Simulation summary

amorphous InGaZnO4, O atom (bonded to 1 In, 1 Ga and 2 Zn; 3.11 Å from the defect) at interstitial H (charge +1; as a hydroxyl; nearest metals Ga at 2.4 Å, Zn at 2.5 Å, In at 2.7 Å, Ga at 2.8 Å and In at 3.1 Å) | DFT (r2SCAN) (remark: such values missed their lab check; a learned potential made the glass) | nuclear quadrupole coupling constant C_Q of ¹⁷O 3.69 MHz | asymmetry parameter of the nuclear quadrupole interaction 0.80